Calculations on vanadium aluminium carbide in P6<sub>3</sub>/mmc, No. 194 (MAX phase, [0001] uniaxial tension, transverse stresses relaxed) with r²SCAN yield a separation of the vanadium–aluminum neighbours most extended by the load at 12.5% applied tensile strain of 2.983 angstrom, a separation of the vanadium–aluminum neighbours most extended by the load at 15% applied tensile strain of 3.046 angstrom, a separation of the vanadium–aluminum neighbours most extended by the load at 17.5% applied tensile strain of 3.111 angstrom, a separation of the vanadium–aluminum neighbours most extended by the load at 20% applied tensile strain of 3.182 angstrom, a separation of the vanadium–aluminum neighbours most extended by the load at 22.5% applied tensile strain of 3.256 angstrom and a separation of the vanadium–aluminum neighbours most extended by the load at 25% applied tensile strain of 3.333 angstrom.